Calculated properties

| formula | symmetry | case | functional | remark | result |
|---|---|---|---|---|---|
| Mg3Pd2In | P4/mmm | - | DFT-PBEsol | - | calculated bandgap 0.0 eV |
| RhCu2 | P-3m1, no. 164 | - | r2SCAN+rVV10 | - | DOS within ~0.4 eV of EF 0.727 states/eV per atom |
| ScPt4Al3 | R-3m, no. 166 | - | MACE-MPA-0 (machine-learned potential) | - | formation enthalpy -1.1 eV/atom |
| Zr5Ti5Ge6 | Amm2, no. 38 | neutral vacant zirconium site (next to 5 Ge, 5 Ti and 5 Zr), 32-atom cell, from the pure elements | DFT (LDA) | doubtful: it includes the strain energy of another functional's geometry | energy of formation 3.8 eV |
| Li2CrCl4 | C2/c, no. 15 | - | DFT-r2SCAN | not the ground state | largest local spin magnetic moment μ_spin 3.596 μB |
| A15 V3Au | - | rhodium substitutional on vanadium, 1 in 24 | SevenNet-l3i5 (machine-learned potential) | - | substitution energy E_sub -0.8 eV |
| NaCaCrH6 | F-43m, no. 216 | neutral vacant chromium site, 36-atom cell, from the pure elements | SevenNet-l3i5 (machine-learned potential) | - | energy of formation 2.3 eV |
| Ge2SbSe3 | P-1, no. 2 | neutral native antimony interstitial, 36-atom cell, from the pure elements | DFT (LDA) | doubtful: it includes the strain energy of another functional's geometry | energy of formation 0.5 eV |